First-principles data

beta-Si3N4 (space group P6_3/m, no. 176), substitutional sulfur on the nitrogen site, at the N site with 3 Si neighbors (average distance 1.74 Å), spin moment 0 μB in the -1 charge state and 1 μB in the -2 charge state, with the -1 charge state in a metastable structure
functional: DD-r²SCAN
remark: it has rearranged away from the named sites; one charge is never the lowest (negative U); such barriers missed their lab check, and real ones can be far lower
E_b (Marcus), electron capture, q = -1: 0.11 eV

diamond cubic Si (space group Fd-3m, no. 227), chlorine–sulfur defect pair (Cl_i–S_Si), N↑ − N↓ equivalent to 0 μB at q = +1 and 1 μB at q = 0
functional: HISS
remark: it has rearranged away from the named sites; one vibration describes it poorly; other motions may carry the capture; from an extrapolated curve; such barriers missed their lab check, and real ones can be far lower
Marcus activation energy for hole capture by the defect in charge state 0: 0.35 eV